DFT results

SCAN+rVV10 gives Rb2TaMnF6 (Fm-3m) (remark: doubtful: a reported test of magnetic order or of stability may not show what is said of it) a net magnetization of 0.2 μ_B/atom.
Experimentally, NbCo2Sn (Fm-3m) has a saturation moment per atom of 0.13 μB (L2_1). HISS predicts that L21 NbCo2Sn has a net magnetization of 0.8 μ_B/atom.
PBEsol+SOC predicts that Ta2FeCoNi4 (Cmmm) has a net magnetization of 0.3 μ_B/atom.
hybrid DFT (HSE06) predicts that Cu2MnSiSe4 (I-42m) (under biaxial strain of -0.8% in the (001) plane) has a net magnetization of 0.6 μ_B/atom.